Calculated properties

r²SCAN run on Sc11Mg9Pd4 in Cmmm, #65 finished: nearest neighbours (Sc–Pd) = 2.70 Å, nearest neighbours (Mg–Pd) = 2.98 Å, nearest neighbours (Mg–Mg) = 3.03 Å, nearest neighbours (Sc–Mg) = 3.05 Å
r²SCAN run on Sr2RhIrZn6 in R-3m finished: permittivity at 633 nm (ε1) = 2.5, permittivity at 633 nm (ε2) = 9.8
r²SCAN run on SrAuZnGa2 in I-4m2 finished: colour CIELAB (L*) = 80, colour CIELAB (a*) = -5, colour CIELAB (b*) = 5, colour CIELAB (C*) = 7
r²SCAN run on Y3RhPt2ZnIn2 in Amm2 finished: reflectance (450 nm) = 50 %, reflectance (550 nm) = 40 %, reflectance (633 nm) = 47 %, reflectance (650 nm) = 48 %